[PET-OMat-S (machine-learned potential)] tetragonal ZnZrSc₂ (P4/mmm, tetragonal): volume = 21.3 Å³ per atom
[r²SCAN] tetragonal Cu₄As (I4/m, tetragonal), +2.4% uniaxial strain along [110]: lowest optical phonon at the zone centre (negative if imaginary) = 110.7 cm⁻¹
[MS2] BaHgGa2Al (I-4m2): density of states within about 0.2 eV of the Fermi level = 0.300 states/eV per atom
[DSH] rhombohedral PbSnAlNaO₆ (R3, rhombohedral): calculated band gap = 3.41 eV
[r²SCAN] monoclinic AgSbS (C2/m, monoclinic), at 1.5 GPa: longest distance from Sb to its first shell of neighbours = 2.499 Å, change in volume = -5.429 %
[GGA-PBEsol] orthorhombic Al₃NP₂ (Imm2, orthorhombic): formation energy = -0.73 eV per atom
[PET-MAD-S 1.6 (machine-learned potential)] rhombohedral Cd₄S₂SeTe (R3m, rhombohedral) (remark: without LO-TO splitting): highest zone-center phonon = 287 cm⁻¹
[r²SCAN] L12 Al₃Ti: formation energy = -0.42 eV per atom; vs lab value: Al3Ti (I4/mmm): formation enthalpy = -146.44 kJ/mol (298 K)
[GGA-PBEsol] hexagonal SnCuO₂ (P6₃/mmc, hexagonal): lowest optical phonon at the zone centre (negative if imaginary) = 15.99 cm⁻¹
[HSE] MAX-phase InZr₂N, -0.75% uniaxial strain along [0001]: lowest optical phonon at the zone centre (negative if imaginary) = 67.89 cm⁻¹
[PET-OMAD-S (machine-learned potential)] trigonal IrNaTe₂ (P3̄m1, trigonal): volume = 24.9 Å³ per atom
[HSE] rhombohedral Al₃NiTi₂ (R3̄m, rhombohedral): elastic constant C44 = 98.48 GPa, Poisson's ratio (Hill average) = 0.203, longitudinal speed of sound in a polycrystal = 7.880 km/s, transverse speed of sound in a polycrystal = 4.809 km/s, elastic Debye temperature = 646.1 K
[rVV10] monoclinic AlBN₂ (Pm, monoclinic), -1% uniaxial strain along [100]: lowest optical phonon at the zone centre (negative if imaginary) = 266.4 cm⁻¹
[BEEF-vdW] ZnZr3O (Pm-3m): density of states within about 0.4 eV of the Fermi level = 0.967 states/eV per atom, highest zone-centre vibration of the computed cell = 497.1 cm⁻¹
[HSEsol] rhombohedral GaRuSr₂ (R3m, rhombohedral), at 1.5 GPa: lowest optical phonon at the zone centre (negative if imaginary) = 76.83 cm⁻¹
[r2SCAN+SOC] triclinic GaAlIn₄P₄Sb₂ (P1, triclinic) (remark: doubtful: it includes the strain energy of another functional's geometry): formation energy = -0.34 eV per atom
[AM05] hexagonal InSc₂N (P6₃/mmc, hexagonal) (remark: doubtful: it includes the strain energy of another functional's geometry): formation energy = -1.23 eV per atom
[HISS] orthorhombic Au₅Pt (Cmmm, orthorhombic), -3.6% biaxial strain in the (100) plane: lowest optical phonon at the zone centre (negative if imaginary) = 66.54 cm⁻¹
[r²SCAN] TaNiCu2 (P4/mmm): density of states within about 0.2 eV of the Fermi level = 0.660 states/eV per atom, mean Fermi velocity = 3.418 10⁵ m/s, Drude plasma energy (mean over directions) = 4.992 eV, Drude plasma energy (in the basal plane) = 5.449 eV, Drude plasma energy (along c) = 3.921 eV, resistivity times mean free path, ρλ (mean over directions) = 9.411 10⁻¹⁶ Ω m²
[r²SCAN] rhombohedral GaAl₃InCuO₈ (R3m, rhombohedral), -1% biaxial strain in the (0001) plane (remark: without LO-TO splitting): highest zone-center phonon = 794 cm⁻¹
[HSE] Zr2Co2Ag (Immm) (remark: doubtful: it relaxed to a cell whose proportions differ from the given one's by over 8%): calculated band gap = 0.00 eV
[HSE12s] 3R-WS₂: calculated smallest direct gap = 2.222 eV; vs lab value: smallest direct gap = 2.06 eV (3R, 77 K, A exciton transition energy, exciton binding not added)
[MS-PBEl] rhombohedral Ir₃CoNb₂ (R3̄m, rhombohedral): density of states within about 0.2 eV of the Fermi level = 1.251 states/eV per atom, spin polarisation near the Fermi level = -19.19 %, largest spin moment on one atom = 1.196 μB
[LDA] hexagonal Al₂RhTi (P6̄m2, hexagonal) (remark: without LO-TO splitting): highest zone-center phonon = 353 cm⁻¹